crystal  case  functional  remark  result
a-In–Ga–Zn–O with cation ratio In:Ga:Zn = 2:1:2  nearest metal to an H on metal at interstitial H (charge -1)  HSE06 on r²SCAN geometries  such values missed their lab check, which had only other elements; a learned potential made the glass; some sites aren't minima in HSE06; some sites include a lasting rearrangement of the glass; most sites probably have a lower form  size of the quadrupole coupling C_Q of ¹¹⁵In (mean over 7 sites where that is In) 223 MHz; size of the quadrupole coupling C_Q of ¹¹⁵In (lowest of 7 sites where that is In) 124 MHz; size of the quadrupole coupling C_Q of ¹¹⁵In (highest of 7 sites where that is In) 350 MHz; scatter (1σ) of the size of the quadrupole coupling C_Q of ¹¹⁵In (over 7 sites where that is In) 77 MHz; size of the quadrupole coupling C_Q of ¹¹⁵In (mean over the 3 sites where it's bonded to 4 O and 1 H) 236 MHz; size of the quadrupole coupling C_Q of ¹¹⁵In (mean over the 3 sites where it's bonded to 5 O and 1 H) 230 MHz
amorphous In-Ga-Zn oxide (In:Ga:Zn = 3:1:2)  metal atom (of those within 4 Å) whose 1s level changes most at interstitial H (charge +1)  LAK on r²SCAN geometries  such values missed their lab check, which had only other elements; a learned potential made the glass; some sites aren't minima in HSE06; some sites include a lasting rearrangement of the glass  size of the quadrupole coupling C_Q of ¹¹⁵In (mean over 11 sites where that is In) 233 MHz; size of the quadrupole coupling C_Q of ¹¹⁵In (lowest of 11 sites where that is In) 118 MHz; size of the quadrupole coupling C_Q of ¹¹⁵In (highest of 11 sites where that is In) 325 MHz; scatter (1σ) of the size of the quadrupole coupling C_Q of ¹¹⁵In (over 11 sites where that is In) 73 MHz; size of the quadrupole coupling C_Q of ¹¹⁵In (mean over the 5 sites where it's bonded to 5 O) 250 MHz